Computed values

Compound, Space group, Case, Method, Remark, Result
amorphous In-Ga-Zn oxide (In:Ga:Zn = 3:2:1), -, "In atom (bonded to 6 O; 3.13 Å from the defect) at interstitial H (charge -1; as a hydroxyl; nearest metals Zn at 2.4 Å, Zn at 2.6 Å, Ga at 2.7 Å, In at 2.7 Å and In at 3.0 Å)", LAK on r2SCAN geometries, "such values missed their lab check, which had only other elements; a learned potential made the glass; metals trap two of the electrons, and in HSE06 such forms are almost never as stable as charge +1; includes a lasting rearrangement of the glass", ¹¹⁵In quadrupolar coupling constant C_Q 209 MHz
gaseous NbO(OMe)3, -, name: trimethoxooxoniobium, G0W0@ωB97X-D3(BJ)//ωB97X-D3(BJ), not checked against measurements, "electron binding energy of occupied level 1, numbered downward from the highest with degenerate levels taken together 10.6 eV; electron binding energy of occupied level 2, numbered downward from the highest with degenerate levels taken together 10.9 eV; electron binding energy of occupied level 3, numbered downward from the highest with degenerate levels taken together 11.5 eV; electron binding energy of occupied level 4, numbered downward from the highest with degenerate levels taken together 12.2 eV; electron binding energy of occupied level 5, numbered downward from the highest with degenerate levels taken together 12.6 eV; electron binding energy of occupied level 6, numbered downward from the highest with degenerate levels taken together 15.3 eV"
HZO, No. 7, "gallium substituting for hafnium next to tantalum substituting for hafnium, polar orthorhombic phase, Hf and Zr in alternate (001) planes, charge -1, spin 1/2, about C1 symmetry, nucleus: Ta with 7 O at 1.98 to 2.33 Å, part of the defect and with the most spin", r2SCAN on HSE06 geometries, -, ∫(ρ↑ − ρ↓) dV over the atom's Voronoi cell 0.646 electrons
2H-WS2 (P63/mmc) with a substitutional Cl_S density of 5.7×10²⁰ cm⁻³ (1.56% of the S sublattice), -, "bulk layered material, dopants in the neutral charge state, periodically repeated, pristine-host r2SCAN+rVV10 cell, Cs (m) point symmetry at the dopant site, without SOC", TASK on r2SCAN+rVV10 geometries, "not checked against measurements; another form is close in energy, and other methods may prefer it", "dopant-induced energy shift of the lowest level arising from conduction-band-edge splitting in the majority-spin channel -0.047 eV; lowest majority-spin CBM sublevel spectral weight 70 %; majority-spin energy shift due to doping of the second-lowest-lying level of the split conduction band bottom 0.041 eV; percentage spectral weight of the second-lowest split CBM level, majority-spin channel 18 %"
"near-interface dangling-bond defect on a Si atom bonded to three O atoms, in SiO2 on (001) silicon (model 2)", -, "2.6 Å into the amorphous SiO2 from interface 1, total charge 0, reaction: Si• + HCl → Si-Cl + H", r2SCAN+rVV10, one path at one site in one model; not checked against measurements, ΔE_rxn (separated reactants → separated products) -0.22 eV
tmeda adsorbed on Al-terminated NiAl(100), -, tmeda: tetramethylethylenediamine, detailed balance with unit sticking on optB88-vdW//rev-vdW-DF2, the same calculation in rev-vdW-DF2 missed its lab check on binding energies, lg(k_des/s⁻¹) at T = 200 °C 1.0; lg(k_des/s⁻¹) at T = 300 °C 4.1; lg(k_des/s⁻¹) at T = 400 °C 6.3
β-gallium oxide, -, "indium substituting for gallium next to interstitial gallium, charge-state-specific ground-state geometry", DD-r2SCAN, not checked against measurements, "lowest principal value of the elastic dipole tensor for q = +3, EF = E_VBM (positive = expansive) 14.5 eV; middle principal elastic dipole moment at charge +3, Fermi level at VBM (sign convention: positive expands the crystal) 21.7 eV; elastic dipole tensor, max. principal value (q = +3, EF at VBM, > 0 for expansion) 32.4 eV"
amorphous In-Ga-Zn-O (In:Ga:Zn = 1:4:1), -, "Ga atom (bonded to 4 O; to 5 O without the defect; 2.37 Å from the defect) at an O vacancy holding one H (charge -1; as H on metal; the missing O was bonded to 3 Ga and 1 Zn; nearest metals Ga at 1.5 Å, Ga at 1.8 Å, Zn at 2.2 Å, Ga at 2.4 Å and Zn at 3.4 Å)", LAK on r2SCAN geometries, "such values missed their lab check; a learned potential made the glass; it may ionize in a larger cell; metals trap two of the electrons, and in HSE06 such forms are almost never as stable as charge +1", C_Q(⁷¹Ga) -17.6 MHz
cubic boron nitride, -, "beryllium substituting for boron next to a nitrogen vacancy, charge +1, spin 1/2, about C3v symmetry, nucleus: B with 4 N at 1.55 to 1.57 Å, 2.57 Å from the atom with the most spin, mean of 3 alike, the higher in isotropic coupling's size of 2 such", HSE06, in a test radical the isotropic part was over 25% off the all-electron value, ¹¹B Fermi contact term A_iso 3.29 MHz; A_dip(¹¹B) (A∥ = A_iso + 2A_dip) 0.73 MHz
outward diffusion of hydrogen at the ε-TaN(10-11) surface with N termination, -, "H coverage 1.2 nm⁻², lowest-energy subsurface site (depth ≤ 2.15 Å) → lowest-energy adsorption site", rev-vdW-DF2, not checked against measurements, "effective barrier for the overall process, ZPE not included 0.03 eV; ZPE-corrected barrier minus uncorrected barrier -0.02 eV; pre-exp. factor (300 °C) 1e+13 s⁻¹"
β-silicon nitride, -, "magnesium substituting for silicon next to the oxygen interstitial, charge -1, spin 1/2, about Cs symmetry, nucleus: O with 1 N at 1.34 Å and 1 Mg at 2.25 Å, part of the defect and with the most spin", HSE06, -, ¹⁷O HFC principal value Aii (lowest in magnitude) 61.3 MHz; oxygen-17 hyperfine interaction tensor eigenvalue with the middle absolute value 62.9 MHz; principal component of A(¹⁷O) with the largest absolute value -245 MHz; A_iso^core(¹⁷O) 85.5 MHz
pristine copper (111) substrate, -, "C atom (bonded to 3 H and N; one of 3 alike) of intact adsorbed AlH3(NMe3), surface concentration Γ = 1.14 nm⁻²", PBEsol ΔSCF on r2SCAN+rVV10 geometries, "not checked against measurements; at best metastable, as a reacted form is lower; the hole is probably overscreened in this small cell; a charge-transfer final state, so the main line may lie higher", "core-level C 1s binding-energy shift (relative to C bonded to 3 H and N in gaseous AlH3(NMe3), after adding the adsorbate-free surface's work function) -0.14 eV"
iridium monosilicide, No. 62, gold substituting for iridium, r²SCAN, not checked against measurements, "Au impurity formation energy, referenced to bulk Au and bulk Ir 1.13 eV"
amorphous InZnO_x (In/Zn = 1/1), -, "O atom (bonded to 2 In and 2 Zn; 3.82 Å from the defect) at an O vacancy with one H 2.0 Å away (charge -1; as H on metal; the missing O was bonded to 3 In and 1 Zn; the metals nearest to the vacant site are Zn at 1.5 Å, In at 2.0 Å, In at 2.3 Å, In at 2.8 Å and In at 3.0 Å)", LAK on r2SCAN geometries, "such values missed their lab check; a learned potential made the glass; it may ionize in a larger cell; metals trap two of the electrons, and in HSE06 such forms are almost never as stable as charge +1", ¹⁷O quadrupolar coupling constant C_Q -3.28 MHz
amorphous InGaZnO4 with a surface OH density of 6.9 nm⁻², -, "band of the O-H stretch of weakly hydrogen-bonded OH bonded to Ga (one mode per cell) at the reacting site before the step O-H* + Si2Cl6 → O-Si(SiCl3)Cl2* + HCl (SiCl3 = trichlorosilyl), cell area 1.2 nm²", PBEsol, "not checked against measurements; one small patch, and a learned potential made the glass", absolute IR intensity A per cell (E-field perpendicular to the surface) 0.0 km/mol
"rock-salt MgO:(B,N) with 2 B_Mg and 2 N_O in 16 formula units", -, "lowest arrangement found, stress-free, space group Cc", PBEsol, not checked against measurements; the rock-salt cell is probably only metastable, "lowest optical phonon frequency at q = 0 (32-atom cell, no non-analytic correction) 176 cm-1; ω_max(Γ) (optical modes, 32-atom cell, no LO-TO splitting) 1235 cm-1"